Calculated properties

transition-state theory on r²SCAN+rVV10 predicts that the etch step (*Si)3SiF + H2O(g) + H2O(g) → (*Si)3Si(OH) + HF(g) + H2O(g) (H2O replacing F, with a second H2O as the proton's relay) on Si(111) with a full layer of F, one on each top Si atom (in-plane supercell area: 1.15 nm2) (remark: this method missed its lab check on barriers; the products lie above the transition state) has a log10 of the kinetic constant in s⁻¹ for the adsorbed molecule passing over the barrier at 25 °C of 8.1, a log10 of the kinetic constant in s⁻¹ for the adsorbed molecule passing over the barrier at 250 °C of 10.2 and a log10 of the kinetic constant in s⁻¹ for the adsorbed molecule passing over the barrier at 600 °C of 11.3.
transition-state theory on ωB97M-V//r²SCAN+rVV10 predicts that the reaction Ga-O-H* + HfCl4 → Ga-O-HfCl3* + HCl (next cycle's ligand exchange; following O-H* + GaMe3 → O-GaMe2* + CH4 and then O-GaMe2* + H2O → O-GaMe(OH)* + CH4 and then O-GaMe(OH)* + H2O → O-Ga(OH)2* + CH4; the grafted Ga is bonded to one O and one OH of the surface) on silanol-terminated SiO2(101) in the α-cristobalite structure, α_OH = 4.9 OH/nm² (single silanols only) (1.63 nm² simulation cell) (remark: r2SCAN+rVV10 missed its lab check on barriers; the products lie above the transition state) has a log10[k(100 °C)/s⁻¹], starting from the adsorbed state of 0.5, a log10[k(200 °C)/s⁻¹], starting from the adsorbed state of 3.2, a log10[k(300 °C)/s⁻¹], starting from the adsorbed state of 5.0 and a log10[k(400 °C)/s⁻¹], starting from the adsorbed state of 6.2.
transition-state theory on ωB97M-V//r²SCAN+rVV10 predicts that the reaction SiHCl3(g) + H* → SiHCl2* + HCl(g) (exchange with a surface group; the two bonds swap partners) at a surface Ge atom next to Si on H-terminated Si(001)-(2×1) (2.36 nm² simulation cell) (remark: not checked against measurements) has a log10[k(800 °C)/s⁻¹], starting from the adsorbed state of 3.8 and a log10[k(1000 °C)/s⁻¹], starting from the adsorbed state of 5.2.